HfZrSiN4 [I212121] by AM05 → electron band mass 0.53 m_e